First-principles data

Ta(CF3)F3⁻ + F dissociation channel of isolated Ta(CF3)F4⁻ by ωB97M-V//ωB97X-D3(BJ) (remark: not checked against measurements) -> D(0 K) 5.81 eV
bare Cu2O(111), ordered monolayer of the carboxylic acid C12H24O2 (R-COOH → RCOO* + H*, R = undecyl, H* on a surface anion), 3.23 molecules per nm², 1 per cell by BEEF-vdW on rev-vdW-DF2 geometries (remark: this kind of calculation missed its lab check; such changes were mostly too negative; a non-stoichiometric surface may be more stable; protons moved, so the layer isn't quite the equation's product; includes a rearrangement of the surface) -> work function shift ΔΦ on coating (vacuum-level step, excluding band bending) -1.28 eV
single magnesium atom substituted into the aluminum lattice 4.7 Å beneath the (111) face by RPBE on rescaled rev-vdW-DF2 geometries (remark: the same calculation in rev-vdW-DF2 missed its lab check on pure metals) -> E_f(Mg_Al) with respect to solid Mg and Al 0.12 eV
Si(100)-(2×1), with one OH and one H on each dimer, and every OH on the same side of the row, etch step (*Si)2(*SiH)Si(OH) + HBr(g) → (*Si)2SiBr(OH) + *SiH2 (HBr breaking the Si-Si dimer bond), 1.18 nm² cell by transition-state theory on HSE06-D3(BJ)//r2SCAN+rVV10 (remark: r2SCAN+rVV10 missed its lab check on barriers) -> log10 of the gas-surface reaction rate per open site in s⁻¹ at 1 Torr and 25 °C, gas phase as the initial state -7.3, log10 of the gas-surface reaction rate per open site in s⁻¹ at 1 Torr and 250 °C, gas phase as the initial state -3.1, log10 of the gas-surface reaction rate per open site in s⁻¹ at 1 Torr and 600 °C, gas phase as the initial state -0.7, log10 of the rate coefficient in s⁻¹ for crossing the activation barrier from the adsorbed state, 25 °C -5.1, log10 of the rate coefficient in s⁻¹ for crossing the activation barrier from the adsorbed state, 250 °C 2.7, log10 of the rate coefficient in s⁻¹ for crossing the activation barrier from the adsorbed state, 600 °C 6.9
polar orthorhombic (Pca21) HfO2 with Si on 6.25% of the cation sites, (111) film at +1% biaxial strain, one quasi-random Hf30Si2O64 cell by r2SCAN+rVV10 -> effective coordination number of silicon 5.2, mean bond length around Si 1.798 Å, effective coordination number of hafnium 6.3, mean bond length around Hf 2.116 Å, effective coordination number of oxygen 3.1, mean bond length around O 2.081 Å
Ag2ScAl in Fm-3m, no. 225 by DFT-r2SCAN (remark: not checked against measurements) -> ρλ at constant λ 14.1 ×10⁻¹⁶ Ω m²
the gas-phase dissociative electron attachment e⁻ + IrClBr3 → IrClBr2 + Br⁻ by B2GP-PLYP-D3(BJ)//ωB97X-D3(BJ) (remark: not checked against measurements; a ground state's spin is unsure) -> 0 K thermochemical limit for the reaction -1.27 eV
HfNi4As2 in P42/mnm, no. 136, relaxed using the r2SCAN functional by r2SCAN + Boltzmann transport with a constant mean free path (remark: this method missed its lab check) -> low-field Hall coefficient R_0 for H ∥ a at T = 295 K 0.783 ×10⁻¹⁰ m³/C, initial slope dρ_H/dB of the ordinary Hall resistivity at 295 K for B ∥ c (negative if electron-like) -0.014 ×10⁻¹⁰ m³/C, low-field ordinary Hall constant at 295 K, averaged over field directions (positive if hole-like) 0.517 ×10⁻¹⁰ m³/C
the gas-phase reaction Ta(NMe2)4 → Ta(NMe2)3 + NMe2 by a collision-limit estimate on r2SCAN-D4//PBE0-D3(BJ) (remark: not checked against measurements) -> log10 of an upper bound on the high-pressure rate constant in s⁻¹ at 200 °C -17.2, log10 of an upper bound on the high-pressure rate constant in s⁻¹ at 300 °C -10.8, log10 of an upper bound on the high-pressure rate constant in s⁻¹ at 400 °C -6.4
the gas-phase dissociation NiCl2(NCMe)⁺ → NiCl(NCMe) + Cl⁺, NCMe: acetonitrile by ωB97M-V//ωB97X-D3(BJ) (remark: not checked against measurements; the double hybrid and the other functionals disagree; spin-contaminated) -> D(0 K) 6.48 eV
amorphous TiO2 with 4.1 OH per 100 Å² of surface, HfCl4 adsorbed on a full inhibitor layer of acetic acid (bound by AcOH + OH* → C2H3O2* + H2O; 4.1 per nm²), less one molecule per cell,, surface cell area 1.46 nm², p = 10 Pa by transition-state theory on ωB97M-V//r2SCAN+rVV10 (remark: not checked against measurements; one patch of a glass that a learned potential made; with estimated vibrations) -> log₁₀ of the equilibrium fractional surface coverage of the undissociated molecule at 250 °C, reactions excluded -1.2
NbAs (niobium monoarsenide) in I41md, no. 109, substrate-free layer, 1.77 nm thick, parallel to the (001) plane, 12 atomic layers thick, inequivalent surfaces, Nb termination on top, in-plane current along the less conductive <100> direction at 300 K by RPBE on rescaled r2SCAN geometries (remark: not checked against measurements) -> conductance per unit width in the ballistic limit (Fermi energy shifted by -0.2 eV) 8.85 G₀/nm, conductance per unit width in the ballistic limit (Fermi energy shifted by -0.1 eV) 7.64 G₀/nm, conductance per unit width in the ballistic limit (Fermi energy shifted by +0.1 eV) 4.76 G₀/nm, conductance per unit width in the ballistic limit (Fermi energy shifted by +0.2 eV) 5.25 G₀/nm
gaseous Ga(CH2Ph)Cl2, name: (benzyl)dichlorogallium by ωB97M-V without VV10//ωB97X-D3(BJ) (remark: not checked against measurements) -> α_iso (static, electronic) 20.4 Å^3
fragmentation of LaO into lanthanum and oxygen atoms in the vapor phase by B2GP-PLYP-D3(BJ)//ωB97X-D3(BJ) (remark: not checked against measurements; includes a large, rough spin-orbit shift; spin-contaminated; an atom's spin-orbit lowering may be too small) -> bond dissociation energy D_0 7.85 eV
gas-phase dissociative electron attachment e⁻ + InMeEt → InMe + C2H5⁻ by r2SCAN-D4//ωB97X-D3(BJ) (remark: not checked against measurements) -> 0 K thermochemical limit for the reaction 1.28 eV
Si2N2O with an amorphous structure, reaction Si-O + NH3 → Si-NH2 + H-O of one molecule with one Si-O bond, at one 1.67 Å bond picked for a low product, with the attacked Si bonded to 2 O and 2 N, and the leaving O to 2 Si at an angle of 89° to the bond, at the transition state by r2SCAN+rVV10 (remark: a learned potential made the glass; a higher saddle may lie on the way) -> imag. freq. (rest of host fixed) 1042 cm^-1, distance of the departing oxygen atom from the attacked silicon atom 1.81 Å, Si–N_mol distance at the attacked Si 1.85 Å, interatomic distance between the reacting molecule's N and the migrating H 1.40 Å, r(leaving O···transferred H) 1.10 Å